Formula  Symmetry  Case  Method  Result
LiZrPd<sub>6</sub>  P4/mmm  (201) facet  the study of adsorption in BEEF-vdW (on RPBE's structures)  spread of the adsorption energy of H over BEEF-vdW's ensemble 0.11 eV; spread of the adsorption energy of S over BEEF-vdW's ensemble 0.25 eV; spread of the adsorption energy of H less that of S over BEEF-vdW's ensemble 0.17 eV
SrBeSbH  P3m1  -  QSGW with the vertex  band gap by QSGW with the vertex 2.33 eV; least direct gap by QSGW with the vertex 3.16 eV
Y<sub>5</sub>CuS<sub>4</sub>  C2/m  -  r2SCAN  net moment 0.00 μB per atom
L12 Ag<sub>3</sub>Au  -  -  r2SCAN  volume 17.3 Å³ per atom